First-principles data

La3Hg3Sb4 in No. 220 | PET-OMat-S (machine-learned potential) | arithmetic mean of the Voigt and Reuss shear moduli 11.21 GPa | aggregate Young's modulus Y (VRH) 31.52 GPa | elastic stiffness coefficient c11 65.47 GPa | elastic stiffness coefficient c12 50.64 GPa | elastic stiffness coefficient c44 14.80 GPa | ν (Hill average) 0.406
Ni2Cu3Au3 in No. 10 | MACE-MPA-0 (machine-learned potential) | arithmetic mean of the Voigt and Reuss shear moduli 38.84 GPa | aggregate Young's modulus Y (VRH) 106.7 GPa | ν (Hill average) 0.373 | polycrystalline longitudinal elastic wave velocity vl 3.830 km/s | transverse acoustic velocity vT in polycrystalline form 1.723 km/s | Debye temperature from elastic constants 238.6 K
NiAg6 in No. 139 | EAM (force field) | arithmetic mean of the Voigt and Reuss shear moduli 33.13 GPa | aggregate Young's modulus Y (VRH) 90.14 GPa | ν (Hill average) 0.360 | polycrystalline longitudinal elastic wave velocity vl 3.857 km/s | transverse acoustic velocity vT in polycrystalline form 1.802 km/s | Debye temperature from elastic constants 237.7 K
Nb8CuNi3Ag12 in No. 166 | PET-OMat-S (machine-learned potential) | arithmetic mean of the Voigt and Reuss shear moduli 40.98 GPa | aggregate Young's modulus Y (VRH) 110.6 GPa | elastic stiffness coefficient c11 174.3 GPa | elastic stiffness coefficient c12 82.41 GPa | elastic stiffness coefficient c13 105.0 GPa | elastic stiffness coefficient c33 169.4 GPa
WMn4Al in No. 216 | MACE-MPA-0 (machine-learned potential) | arithmetic mean of the Voigt and Reuss shear moduli 81.79 GPa | aggregate Young's modulus Y (VRH) 218.6 GPa | elastic stiffness coefficient c11 316.8 GPa | elastic stiffness coefficient c12 175.8 GPa | elastic stiffness coefficient c44 90.31 GPa | ν (Hill average) 0.336
WNb10 in No. 12 | PET-OMat-S (machine-learned potential) | arithmetic mean of the Voigt and Reuss shear moduli 12.59 GPa | aggregate Young's modulus Y (VRH) 36.90 GPa | ν (Hill average) 0.465 | polycrystalline longitudinal elastic wave velocity vl 4.569 km/s | transverse acoustic velocity vT in polycrystalline form 1.164 km/s | Debye temperature from elastic constants 150.7 K
CoPt5 in No. 12, at 16 GPa | MACE-MPA-0 (machine-learned potential) | arithmetic mean of the Voigt and Reuss shear moduli 100.0 GPa | aggregate Young's modulus Y (VRH) 272.6 GPa | ν (Hill average) 0.362 | polycrystalline longitudinal elastic wave velocity vl 4.805 km/s | transverse acoustic velocity vT in polycrystalline form 2.231 km/s | Debye temperature from elastic constants 308.6 K
Au2AlGaO4 in No. 166, lattice parameters set to Ag2AlGaO4 values | DFT (r2SCAN) | arithmetic mean of the Voigt and Reuss shear moduli 69.37 GPa | aggregate Young's modulus Y (VRH) 185.8 GPa | elastic stiffness coefficient c11 309.0 GPa | elastic stiffness coefficient c12 111.8 GPa | elastic stiffness coefficient c13 107.6 GPa
Sc3Au2Ga in P4/mmm | SevenNet-l3i5 (machine-learned potential) | arithmetic mean of the Voigt and Reuss shear moduli 22.07 GPa | aggregate Young's modulus Y (VRH) 61.61 GPa | elastic stiffness coefficient c11 120.2 GPa | elastic stiffness coefficient c12 91.59 GPa | elastic stiffness coefficient c13 88.57 GPa | elastic stiffness coefficient c33 110.1 GPa
Zn6STe5 in No. 156 | Stillinger-Weber (force field) | arithmetic mean of the Voigt and Reuss shear moduli 25.35 GPa | aggregate Young's modulus Y (VRH) 67.37 GPa | elastic stiffness coefficient c11 106.1 GPa | elastic stiffness coefficient c12 53.68 GPa | elastic stiffness coefficient c13 43.63 GPa | elastic stiffness coefficient c33 98.35 GPa
Al6MoO12 in No. 148 | MACE-MPA-0+D3(BJ) (machine-learned potential) | arithmetic mean of the Voigt and Reuss shear moduli 106.4 GPa | aggregate Young's modulus Y (VRH) 275.3 GPa | elastic stiffness coefficient c11 360.1 GPa | elastic stiffness coefficient c12 136.1 GPa | elastic stiffness coefficient c13 167.2 GPa | elastic stiffness coefficient c33 334.9 GPa
Ta6W5Al in No. 71 | MACE-MPA-0 (machine-learned potential) | arithmetic mean of the Voigt and Reuss shear moduli 91.62 GPa | aggregate Young's modulus Y (VRH) 247.6 GPa | ν (Hill average) 0.351 | polycrystalline longitudinal elastic wave velocity vl 4.899 km/s | transverse acoustic velocity vT in polycrystalline form 2.347 km/s | Debye temperature from elastic constants 306.2 K
Fe2Pd3Ni in C2/m | EAM (force field) | arithmetic mean of the Voigt and Reuss shear moduli 51.21 GPa | aggregate Young's modulus Y (VRH) 139.8 GPa | ν (Hill average) 0.365 | polycrystalline longitudinal elastic wave velocity vl 4.859 km/s | transverse acoustic velocity vT in polycrystalline form 2.240 km/s | Debye temperature from elastic constants 317.3 K
Mn2AlZn in No. 123 | HISS (remark: doubtful) | arithmetic mean of the Voigt and Reuss shear moduli 58.60 GPa | aggregate Young's modulus Y (VRH) 140.7 GPa | elastic stiffness coefficient c11 129.7 GPa | elastic stiffness coefficient c12 58.29 GPa | elastic stiffness coefficient c13 51.18 GPa | elastic stiffness coefficient c33 123.5 GPa
SrPdFeAs2 in No. 22 | PET-OMat-S (machine-learned potential) | arithmetic mean of the Voigt and Reuss shear moduli 21.06 GPa | aggregate Young's modulus Y (VRH) 54.57 GPa | ν (Hill average) 0.296 | polycrystalline longitudinal elastic wave velocity vl 3.313 km/s | transverse acoustic velocity vT in polycrystalline form 1.784 km/s | Debye temperature from elastic constants 218.2 K
Co4Ag3Al in No. 8 | EAM (force field) | arithmetic mean of the Voigt and Reuss shear moduli 41.04 GPa | aggregate Young's modulus Y (VRH) 111.3 GPa | ν (Hill average) 0.356 | polycrystalline longitudinal elastic wave velocity vl 4.619 km/s | transverse acoustic velocity vT in polycrystalline form 2.181 km/s | Debye temperature from elastic constants 302.4 K